Calculations on ordered CdSnAs0.5P1.5 (space group C2) with r2SCAN+rVV10 yield an E_hull of 2 meV per atom, a cohesive energy of 3.08 eV atom⁻¹, a crystal density of 5.06 g/cm³ and a ΔHf (incl. SOC) of -0.164 eV atom⁻¹.